Simulation summary

BeZnSn₂As₄ (I4̄, no. 82), (100) surface, 8.6 Å film by DFT-PBEsol -> electron affinity 4.28 eV